Computed values

1. Sr2Ga3Sn (space group Fmmm), (011) face: DFT-r2SCAN WF 3.07 eV
2. SnGeO4 (space group Cmmm): DFT-r2SCAN E_form -1.79 eV atom⁻¹
3. KCd2Bi2 (space group P4/nmm): r²SCAN+rVV10 total magnetic moment per atom 0.00 μ_B/atom
4. Bi2FeO6 (space group C2/c): DFT-HSE06 theoretical band gap 1.89 eV